rev-vdW-DF2 on r2SCAN+rVV10 geometries gives the reaction Si-H + NH3 → Si-NH2 + H2 of one molecule with one Si-H bond in amorphous hydrogenated silicon nitride (SiN:H) with 20 atomic percent hydrogen (simulation cell Si$_{44}$N$_{62}$H$_{26}$) (one typical site, r(Si–H) = 1.46 Å, CN of attacked Si = 1 H + 3 N, CN of leaving H = 1 Si) (remark: not checked against measurements; the glass is a bond-switching model) a relative energy ΔE of the reactant complex (free gas + empty glass = 0) of -0.73 eV.
PBEsol + dilute-defect thermodynamics predicts that Al3V (I4/mmm) (0.2 at.% excess V, D022 structure) (remark: the same calculation in r2SCAN missed its lab check on diffusion in compounds) has an effective diffusion activation energy, Al vacancy mechanism, c direction, 300 °C, including vacancy formation and migration of 2.61 eV and a total effective activation energy Q$_c$ for diffusion parallel to the c axis by the V antisite/vacancy defect pair at 300 °C, sum of formation and migration terms of 2.51 eV.
ωB97X-D3(BJ) gives the homogeneous gas reaction in which PtCl2(CO)2 and BH3 swap ligands to yield PtHCl(CO)2 and BH2Cl a change in entropy from reactants to products at 298 K and 1 bar of 27.8 J/(mol K) and a zero-point energy difference (products minus reactants) of 3.9 kJ mol⁻¹.
r2SCAN-D4//ωB97X-D3(BJ) gives the gas-phase dissociative ionization e⁻ + InCpMe → InMe + Cp⁺ + 2 e⁻ (remark: not checked against measurements) a minimum energy thermochemically required for the reaction at 0 K of 9.48 eV.
r2SCAN+rVV10 gives the ligand transfer F* + AlCl(CH3)2 → CH3* + AlFCl(CH3), which hands CH3 to a top Ga atom (originally bonded to 3 F and 2 O) on fluorinated β-Ga2O3(010), with 11.6 F per nm² (1.37 nm² cell) (remark: the saddle covers only a later part of the step; the saddle may be that of another motion; the surface is metastable, as it has a lower form) a C-Ga separation at the saddle point (bond formed in the reaction) of 1.94 Å, an Al-F separation at the saddle point (bond formed in the reaction) of 2.35 Å, an Al-C separation at the saddle point (bond broken in the reaction) of 3.25 Å, a r‡(F-Ga), shorter of two cleaved bonds of 1.76 Å, a r‡(F-Ga), longer of two cleaved bonds of 3.27 Å and a lower limit of the imaginary vibrational frequency at the transition state of 51 1/cm.
r2SCAN+rVV10 gives perovskite SrTiO3 with 3 Ba for Sr in 4 formula units (lowest arrangement found, (001) film at -3% biaxial strain, space group P4mm, pseudocubic axes a ≤ b) (remark: not checked against measurements; for one orientation of the dopants; the cell is polar, so this may be a frozen ferroelectric's response; omits the quantum motion that keeps real SrTiO3 non-polar; includes local shifts around the defects) a P$_{ion}$ (formal charges) of 31.4 μC cm⁻².
ωB97X-D3(BJ) predicts that gaseous TaF2⁺ (triplet, cation of: tantalum difluoride) has a stockholder (Hirshfeld) charge on Ta of 1.24 e, a charge on each fluorine atom by Hirshfeld partitioning of -0.12 e, a Hirshfeld atomic spin population of tantalum of 1.95 and a Hirshfeld spin population per F atom of 0.02.
optB88-vdW//rev-vdW-DF2 predicts that the dissociation of MoO$_2$Cl$_2$* into MoO$_2$Cl* and Cl* on the Si-terminated (112) surface of tetragonal MoSi$_2$ precovered with 8.1 Cl atoms/nm² (periodic surface cell of 1.24 square nanometres) (remark: the same calculation in rev-vdW-DF2 missed its lab check on clean surfaces' barriers; the layer has a lower arrangement that the search missed; the surface itself rearranges; the layer rearranges into a higher form than its reference, and a lower one may exist; may include a further rebuilding of the surface; no saddle was found on the path) has an E$_{max}$ of the proposed path vs. gas-phase reactant of -0.71 eV and a coverage-induced shift of the proposed path's energy maximum (vs. clean surface, gas-phase reference) of 2.09 eV.